Computed values

Task: estimate the HSE result for In2AlGaSe4 (P1).
Answer: CBM effective mass 0.31 m_0

Q: What does r2SCAN+SOC give for WFe4 (I4/mmm)?
A: The net spin moment is 1.81 Bohr magnetons per atom.